Q: What does r²SCAN+rVV10 give for a Hf atom (in C8H25HfN4; bonded to 4 N, and to 2 O of the surface) of reacted Hf(NMe2)4 (turned into C8H25HfN4 (with H from the slab, on Hf and O)) on OH-terminated amorphous HfO2 (6.7 OH nm⁻²) (adsorbed at an areal density of 0.84/nm²) (remark: one small patch, and a learned potential made the glass; other products may be lower)?
A: The shortest Hf-N bond distance is 2.07 angstrom, the largest bonded Hf–N distance is 2.36 angstrom, the closest Hf–O contact distance to the surface is 2.17 angstrom, the maximum bond length r_max(Hf–O_surf) is 2.23 angstrom and the vertical position with respect to the top non-H surface atom prior to adsorption is 0.4 angstrom.

Task: estimate the r²SCAN+rVV10 result for a Hf atom (in H6HfN3; bonded to 3 N, and to 3 N of the surface) of the adsorbed product of the step N-HfCl(NH2)2* + NH3 → N-Hf(NH2)3* + HCl (earlier: HfCl4 binds at N-H and loses Cl as HCl, then NH3 replaces the grafted group's Cl with NH2, releasing HCl (twice)) on (0001) surface of β-Si3N4 with NH2 and NH coverages of 6.0 and 6.0 nm⁻² (adsorbed at an areal density of 0.67/nm²) (remark: the product may have lower forms).
Answer: shortest Hf-N bond distance 2.09 angstrom, largest bonded Hf–N distance 2.11 angstrom, closest Hf–N contact distance to the surface 2.19 angstrom, maximum bond length r_max(Hf–N_surf) 2.41 angstrom and vertical position with respect to the top non-H surface atom prior to adsorption 0.8 angstrom

Task: estimate the r²SCAN+rVV10 result for a Hf atom (bonded to 4 N, and to 2 O of the surface) of intact adsorbed Hf(NMe2)4 on pristine (-111) facet of m-ZrO2 (adsorbed at an areal density of 0.75/nm²).
Answer: shortest Hf-N bond distance 2.05 angstrom, largest bonded Hf–N distance 2.28 angstrom, closest Hf–O contact distance to the surface 2.18 angstrom, maximum bond length r_max(Hf–O_surf) 2.33 angstrom and vertical position with respect to the top non-H surface atom prior to adsorption 1.6 angstrom

Q: What does r²SCAN+rVV10 give for a Hf atom (bonded to 3 N and C, and to Ru and Al of the surface) of intact adsorbed HfCp(NMe2)3 on bare RuAl(110) (coverage 1.00 per nm²) (remark: partly dissociated, with a bond stretched by over 18%; at best metastable, as a reacted form is lower)?
A: The shortest Hf-N bond distance is 2.09 angstrom, the largest bonded Hf–N distance is 2.15 angstrom, the Hf–C bond length is 2.28 angstrom, the Hf–Ru bond length to the surface is 2.86 angstrom, the Hf–Al bond length to the surface is 2.94 angstrom and the vertical position with respect to the top non-H surface atom prior to adsorption is 2.6 angstrom.

Task: estimate the r²SCAN+rVV10 result for a Hf atom (in C6H18HfN3; bonded to 3 N, and to 4 O of the surface) of the adsorbed product of the step O-H* + Hf(NMe2)4 → O-Hf(NMe2)3* + HNMe2 on hydroxylated β-Ga2O3(010) at a terminal OH coverage of 5.8 nm⁻² and a bridging OH coverage of 5.8 nm⁻² (adsorbed at an areal density of 0.73/nm²) (remark: the product may have lower forms).
Answer: shortest Hf-N bond distance 2.05 angstrom, largest bonded Hf–N distance 2.36 angstrom, closest Hf–O contact distance to the surface 2.14 angstrom, maximum bond length r_max(Hf–O_surf) 2.62 angstrom and vertical position with respect to the top non-H surface atom prior to adsorption 0.2 angstrom

Q: What does r²SCAN+rVV10 give for a Hf atom (in C6H18HfN3; bonded to 3 N, and to 2 W of the surface) of the adsorbed product of the step Hf(NMe2)4 → Hf(NMe2)3* + NMe2* on uncovered (110) face of tungsten (adsorbed at an areal density of 0.88/nm²) (remark: the product may have lower forms)?
A: The shortest Hf-N bond distance is 2.05 angstrom, the largest bonded Hf–N distance is 2.17 angstrom, the closest Hf–W contact distance to the surface is 2.82 angstrom, the maximum bond length r_max(Hf–W_surf) is 3.50 angstrom and the vertical position with respect to the top non-H surface atom prior to adsorption is 2.5 angstrom.

Q: What does r²SCAN+rVV10 give for a Hf atom (in C9H17HfN2O3; bonded to 2 N and C, and to 2 O of the surface) of the adsorbed product of the step O-Hf(C5H5)(NMe2)2* + O3 → O-Hf(NMe2)2(C5H5O3)* (earlier: HfCp(NMe2)3 binds at O-H and loses NMe2 as HNMe2) on α-cristobalite SiO2(101) with 4.9 Q³ silanols/nm² (adsorbed at an areal density of 0.61/nm²) (remark: the product may have lower forms)?
A: The shortest Hf-N bond distance is 2.03 angstrom, the largest bonded Hf–N distance is 2.05 angstrom, the Hf–C bond length is 2.27 angstrom, the closest Hf–O contact distance to the surface is 1.97 angstrom, the maximum bond length r_max(Hf–O_surf) is 2.52 angstrom and the vertical position with respect to the top non-H surface atom prior to adsorption is 1.3 angstrom.